At the DFT (r2SCAN) level, orthorhombic Sn2La6Ge (space group Amm2, no. 38) shows an average partial charge on lanthanum by Bader partitioning of 0.95 e, an average partial charge on tin by Bader partitioning of -1.87 e and an average partial charge on germanium by Bader partitioning of -1.94 e.